Y2Rb3P3 (space group R-3m)
functional: WC
computed band gap: 0.00 eV

GaCuF4 (space group Cmmm)
functional: PBE+D3
volume: 12.7 Å³ per atom

ZnMgSe2 (space group P3m1), +2.25% uniaxial strain along [11-20]
functional: DFT (PBEsol)
computed band gap: 1.36 eV

Zr2SrCaO6 (space group Cmmm)
functional: DFT (PBEsol)
lowest optical phonon at the zone centre (negative if imaginary): -117.7 cm⁻¹

CaLiCsF4 (space group P4/mmm)
functional: r2SCAN meta-GGA
remark: doubtful: it includes the strain energy of another functional's geometry
formation energy: -3.25 eV per atom

8H-zinc monosulfide, -1% biaxial strain in the (0001) plane
functional: HSE06@PBE
computed smallest direct gap: 3.449 eV
expt.: unstrained ZnS (8H, P63mc): band gap 3.83 eV

Ti2GeSiO8 (space group C2/m), on the lattice of Sn2GeSiO8
functional: r2SCAN meta-GGA
computed smallest direct gap: 1.369 eV

Zn2Mn6BN (space group P4/mmm)
functional: DFT (PBE)
net magnetic moment: 1.39 μB per atom

Ge2SSe (space group P4/mmm)
functional: DFT (PBEsol)
elastic constant C44: 31.93 GPa

CuCa2 (space group Pnma), +2.4% uniaxial strain along [100]
functional: DFT (PBEsol)
remark: doubtful
mean transverse strain: -0.486 %

CrNb3S6 (space group P6322), spins alternating (0001) planes
functional: SCAN
remark: doubtful: it includes the strain energy of another functional's geometry
energy relative to the ferromagnetic start: 14.26 meV per Cr atom

Cu3Mn (space group Pm-3m)
functional: MACE-MPA-0 (machine-learned potential)
remark: not the ground state
volume: 12.7 Å³ per atom

Se (space group P3121), +2.4% biaxial strain in the (0001) plane, other dimensions held
functional: revPBE+D3(BJ)
energy relative to the unstrained cell: 4.562 meV/atom
mean in-plane stress, positive in tension: 1.203 GPa

indium(II) selenide (InSe) (space group I4/mcm)
functional: DFT (PBE)
lowest optical phonon at the zone centre (negative if imaginary): -52.58 cm⁻¹

Ge2MoCrTe6, nanosheet, +1% uniaxial strain in its plane, at right angles to a shortest lattice vector
functional: PET-OMat-S (machine-learned potential)
energy relative to the unstrained cell: 0.580 meV/atom
uniaxial stress, positive in tension: 0.450 N/m

manganous chloride (MnCl2) (space group C2/m), -3% biaxial strain in the (001) plane
functional: rev-vdW-DF2
remark: doubtful
hole mass (harmonic mean over directions): 1.667 m_e